{"formula": "SnGa₂ZnO₆", "sg": "P6₃mc", "case": "NM calculation", "xc": "r²SCAN", "volumetric mass density [g/cm³]": 6.25, "cohesive energy [eV atom⁻¹]": 4.66}
{"formula": "Ru2AgGe", "sg": "P-1", "xc": "r²SCAN", "volumetric mass density [g/cm³]": 10.75, "energy relative to competing phases [meV per atom]": 97, "cohesive energy [eV atom⁻¹]": 4.87, "total DOS at the Fermi energy [per eV per atom]": 0.42}
{"formula": "NiSc2O5", "sg": "C2/c", "xc": "r2SCAN+U", "volumetric mass density [g/cm³]": 4.45, "energy relative to competing phases [meV per atom]": 142}
{"formula": "Zr₄HfC₄", "sg": "C2/c", "xc": "r²SCAN", "volumetric mass density [g/cm³]": 7.55, "energy relative to competing phases [meV per atom]": 0, "cohesive energy [eV atom⁻¹]": 7.59, "total DOS at the Fermi energy [per eV per atom]": 0.27}
{"formula": "ZrSi3", "sg": "Pmma", "xc": "r²SCAN", "volumetric mass density [g/cm³]": 4.14, "energy relative to competing phases [meV per atom]": 45, "cohesive energy [eV atom⁻¹]": 5.37, "total DOS at the Fermi energy [per eV per atom]": 0.19}
{"formula": "molybdenum sesquioxide (Mo₂O₃)", "sg": "Pbcn", "xc": "r²SCAN", "volumetric mass density [g/cm³]": 7.69, "energy relative to competing phases [meV per atom]": 115, "cohesive energy [eV atom⁻¹]": 5.74}
{"formula": "iron(III) oxide (Fe₂O₃)", "sg": "C2/m", "xc": "r2SCAN+U+rVV10", "volumetric mass density [g/cm³]": 4.82, "energy relative to competing phases [meV per atom]": 57, "measured": "Fe2O3 (hematite, R-3c): density 5.26 g/cm³ (from specific gravity)"}
{"formula": "Al₄CaAs₄S", "sg": "P3m1", "xc": "r²SCAN", "volumetric mass density [g/cm³]": 3.46, "cohesive energy [eV atom⁻¹]": 4.05}
{"formula": "Au₂AgTiP₅", "sg": "C2/m", "xc": "r2SCAN+rVV10", "volumetric mass density [g/cm³]": 7.60, "energy relative to competing phases [meV per atom]": 89, "cohesive energy [eV atom⁻¹]": 4.01, "total DOS at the Fermi energy [per eV per atom]": 0.16}
{"formula": "Y2Fe3CoGe4", "sg": "C222", "xc": "r²SCAN", "volumetric mass density [g/cm³]": 6.98, "cohesive energy [eV atom⁻¹]": 4.71, "total DOS at the Fermi energy [per eV per atom]": 0.323}
{"formula": "KLaV2O6", "sg": "C2", "xc": "r2SCAN+U", "volumetric mass density [g/cm³]": 5.45, "energy relative to competing phases [meV per atom]": 80}
{"formula": "TiMnSi", "sg": "Pnma", "xc": "r²SCAN", "volumetric mass density [g/cm³]": 5.10, "total DOS at the Fermi energy [per eV per atom]": 0.21}
{"formula": "Co₂CaO₄", "sg": "P4₁22", "xc": "r²SCAN", "volumetric mass density [g/cm³]": 5.07, "energy relative to competing phases [meV per atom]": 125, "cohesive energy [eV atom⁻¹]": 5.06}
{"formula": "SrTiO₅Te", "sg": "P1̄", "xc": "r²SCAN", "volumetric mass density [g/cm³]": 4.80, "energy relative to competing phases [meV per atom]": 87, "cohesive energy [eV atom⁻¹]": 5.36}
{"formula": "TaGa₂O₅", "sg": "P1̄", "xc": "r²SCAN", "volumetric mass density [g/cm³]": 7.11, "energy relative to competing phases [meV per atom]": 34}
{"formula": "KCN", "sg": "C2/m", "xc": "r²SCAN", "volumetric mass density [g/cm³]": 1.98, "energy relative to competing phases [meV per atom]": 161, "cohesive energy [eV atom⁻¹]": 4.75, "measured": "KCN (Fm-3m): density 1.553 g/cm³"}
{"formula": "TaSnAlO₆", "sg": "P321", "xc": "r2SCAN+rVV10", "volumetric mass density [g/cm³]": 7.32, "energy relative to competing phases [meV per atom]": 73, "cohesive energy [eV atom⁻¹]": 6.38}
{"formula": "RuPdYO₅", "sg": "Pbam", "xc": "r²SCAN", "volumetric mass density [g/cm³]": 6.58, "energy relative to competing phases [meV per atom]": 58, "cohesive energy [eV atom⁻¹]": 5.41, "total DOS at the Fermi energy [per eV per atom]": 0.11}
{"formula": "IrZrAs", "sg": "Pnma", "xc": "r2SCAN+rVV10", "volumetric mass density [g/cm³]": 12.03, "energy relative to competing phases [meV per atom]": 43, "cohesive energy [eV atom⁻¹]": 6.55, "total DOS at the Fermi energy [per eV per atom]": 0.13}
{"formula": "ZnPtO2", "sg": "Pmna", "xc": "r²SCAN", "volumetric mass density [g/cm³]": 9.90, "cohesive energy [eV atom⁻¹]": 4.23}
{"formula": "CaPd₂O₆Se", "sg": "P1̄", "xc": "r²SCAN", "volumetric mass density [g/cm³]": 5.26, "energy relative to competing phases [meV per atom]": 51, "cohesive energy [eV atom⁻¹]": 4.26}
{"formula": "Ta₂FeMnSr₂Ba₂O₁₂", "sg": "C2/m", "xc": "r²SCAN", "volumetric mass density [g/cm³]": 6.92, "energy relative to competing phases [meV per atom]": 29, "cohesive energy [eV atom⁻¹]": 6.23}
{"formula": "Cu₃YO₆", "sg": "P31m", "xc": "r²SCAN", "volumetric mass density [g/cm³]": 5.87, "cohesive energy [eV atom⁻¹]": 4.75}
{"formula": "AgPtC", "sg": "P1̄", "xc": "r²SCAN", "volumetric mass density [g/cm³]": 12.06, "energy relative to competing phases [meV per atom]": 90, "cohesive energy [eV atom⁻¹]": 5.35, "total DOS at the Fermi energy [per eV per atom]": 0.30}
{"formula": "MgZr8Pb3C6", "sg": "P63/mcm", "xc": "r²SCAN", "volumetric mass density [g/cm³]": 7.95, "energy relative to competing phases [meV per atom]": 114, "cohesive energy [eV atom⁻¹]": 6.35, "total DOS at the Fermi energy [per eV per atom]": 0.27}
{"formula": "MgZn3S4", "sg": "C2", "xc": "GGA-PBEsol", "volumetric mass density [g/cm³]": 4.16, "energy relative to competing phases [meV per atom]": 138}
{"formula": "AlSiTe₃", "sg": "P3̄1m", "xc": "SCAN", "volumetric mass density [g/cm³]": 4.83}
{"formula": "NbCuBa₂O₆", "sg": "I4₁/amd", "xc": "r²SCAN", "volumetric mass density [g/cm³]": 6.64, "energy relative to competing phases [meV per atom]": 45, "cohesive energy [eV atom⁻¹]": 5.68}
{"formula": "FeOHBr", "sg": "C2/m", "xc": "r2SCAN+U+rVV10", "volumetric mass density [g/cm³]": 4.31, "energy relative to competing phases [meV per atom]": -45}
{"formula": "CrVTiC", "sg": "P4/nmm", "xc": "r²SCAN", "volumetric mass density [g/cm³]": 5.71, "energy relative to competing phases [meV per atom]": 100, "cohesive energy [eV atom⁻¹]": 5.54, "total DOS at the Fermi energy [per eV per atom]": 0.40}
{"formula": "HfTiFe4", "sg": "F-43m", "xc": "r²SCAN", "volumetric mass density [g/cm³]": 8.96, "energy relative to competing phases [meV per atom]": -3, "cohesive energy [eV atom⁻¹]": 5.19, "total DOS at the Fermi energy [per eV per atom]": 0.59}
{"formula": "SnTiY₂O₆", "sg": "R3̄", "xc": "r2SCAN+rVV10", "volumetric mass density [g/cm³]": 5.04, "energy relative to competing phases [meV per atom]": 115, "cohesive energy [eV atom⁻¹]": 6.65}